Computed values

formula & symmetry & functional & remark & C$_{11}$ [GPa] & C$_{12}$ [GPa] & C$_{13}$ [GPa] & C$_{33}$ [GPa] & C$_{44}$ [GPa] & C$_{66}$ [GPa] \\
\hline
Zn8In & I4/mmm & DFT (r2SCAN) & elastically unstable & 76.8 & 104 & 51.1 & 130 & -7.7 & 41.3 \\